* freestanding (101)-oriented Hf0.5Zr0.5O2 thin film 4 cation layers thick, cut from the ferroelectric orthorhombic Pca2_1 phase, clean slab, c as the polar axis, Hf layers alternating with Zr layers: r2SCAN+rVV10 (remark: not checked against measurements) average M–O_2c bond length on the positive polar face 1.99 Å, mean Bader charge q_B of μ_2-O at the surface on the positive side of the polarization -1.25 e, average M–O_3c bond length on the positive polar face 2.14 Å, mean Bader charge q_B of μ_3-O at the surface on the positive side of the polarization -1.32 e
* freestanding (011)-oriented HfO2 thin film 6 cation layers thick, cut from the ferroelectric orthorhombic Pca2_1 phase, bulk polarization along c, pristine surfaces: r2SCAN+rVV10 (remark: not checked against measurements; it may have no barrier to the lower form; only metastable) ⟨d_M–O⟩ for μ_2-O at the negative polar surface 2.00 Å, mean QTAIM charge of O coordinated by 2 cations at the negative-polarization surface -1.24 e, ⟨d_M–O⟩ for μ_3-O at the negative polar surface 2.10 Å, mean QTAIM charge of O coordinated by 3 cations at the negative-polarization surface -1.31 e